willemite-II Si$_3$N$_4$, +3% [001] uniaxial strain / HSE06@PBE / calculated smallest direct gap: 5.653 eV [measured: unstrained Si3N4 (γ, spinel, Fd-3m): band gap = 5.05 eV (direct)]
InAl$_2$F$_9$ (space group P4/mmm, no. 123) / LAK / calculated smallest direct gap: 6.213 eV
Cd$_5$Mg$_2$S$_7$ (space group R3m, no. 160) / r2SCAN / calculated smallest direct gap: 1.920 eV
GeSi$_3$C$_4$ (space group P3m1, no. 156), constrained to the PbSi$_3$C$_4$ lattice / GW (G₀W₀@PBE) / calculated smallest direct gap: 4.033 eV